First-principles data

NiAg3Cu4 (P2/m)
functional: EAM (force field)
bulk modulus: 116 GPa

Rb2PbSe2 (Ibam), at the lattice parameters of Rb2PbTe2
functional: AK13
remark: doubtful
hole mass (harmonic mean over directions): 6.332 m_e